| Formula | Space group | System | Method | Remark | Surface energy per unit area [J m-2] |
|---|---|---|---|---|---|
| delta-Ni2Al3 | P-3m1 | (0001) surface, no spin | r2SCAN meta-GGA | - | 1.9 |
| Al4GeP3(221) | #215 | - | r2SCAN meta-GGA | - | 0.8 |
| ZnSi3C2N2(010) | #31 | - | r2SCAN meta-GGA | - | 1.6 |
| Sr2C3(100) | #12 | - | r2SCAN+rVV10 | - | 0.9 |
| ReOs3Ir3(0001) | #160 | - | r2SCAN meta-GGA | - | 2.2 |
| Zr4BN(110) | #65 | - | r2SCAN meta-GGA | - | 1.9 |
| ordered Mg0.75Cd0.25S(100) | #65 | - | r2SCAN+rVV10 | - | 0.6 |
| Mg3Co2(100) | #213 | - | r2SCAN meta-GGA | - | 1.2 |
| ScCo2B2(116) | #139 | treated as non-magnetic | r2SCAN meta-GGA | - | 2.4 |
| ordered Ga0.5Al1.5Te3(010) | #1 | - | r2SCAN+rVV10 | - | 0.4 |
| ordered Ba0.5Ca0.5Sn(010) | #31 | - | r2SCAN meta-GGA | - | 0.7 |
| Mg2TlSn2As5 | C2 | (100) surface | r2SCAN meta-GGA | - | 0.7 |
| Ag2MgSn3Se2S6 | R-3m | (0001) surface | r2SCAN meta-GGA | - | 0.4 |
| Sn2NbVB4O6N4(11-23) | #149 | - | r2SCAN meta-GGA | - | 1.2 |
| scheelite-type YVO4 | I41/a | (001) surface | r2SCAN meta-GGA | - | 0.8 |
| Mg2SnSiP4 | P1 | (010) surface | r2SCAN+rVV10 | may be polar | 1.0 |
| wollastonite-1A (CaSiO3) | - | (10-1)-oriented surface | r2SCAN meta-GGA | - | 0.9 |
| SrY4Si3O13 | P21/m | (11-2) surface | r2SCAN meta-GGA | - | 1.4 |
| Li3MgCd2Te3Br3(110) | #31 | - | r2SCAN meta-GGA | - | 0.3 |
| NbPtAl(113) | #63 | - | r2SCAN meta-GGA | - | 2.2 |
| TaNi5Te2(001) | #139 | treated as non-magnetic | r2SCAN+rVV10 | - | 0.3 |
| HfGeO4(110) | #14 | - | r2SCAN meta-GGA | perhaps lowered by a distortion | 0.7 |
| YPd4AgHg(010) | #65 | - | r2SCAN meta-GGA | - | 0.5 |
| La4Te3(411) | #220 | - | r2SCAN+rVV10 | - | 0.9 |
| Ta2N3 | P-4m2 | (100) surface | r2SCAN meta-GGA | - | 2.0 |
| RbLa2InGeTe2(11-20) | #194 | - | r2SCAN+rVV10 | - | 0.6 |
| Na15Mg4Al7Sn4O30(111) | #5 | - | r2SCAN meta-GGA | may be polar | 1.4 |
| LuAgS2(0001) | #166 | - | r2SCAN meta-GGA | may be polar | 1.4 |
| YCoGa(101) | #62 | - | r2SCAN meta-GGA | - | 1.1 |
| KGa9Sn2O16(0001) | #166 | - | r2SCAN meta-GGA | - | 0.2 |
| Al4Mo2O9 | P-3c1 | (01-12) surface | r2SCAN meta-GGA | - | 1.7 |
| LiLu2CuSe4 | P21/c | (110) surface | r2SCAN meta-GGA | - | 0.5 |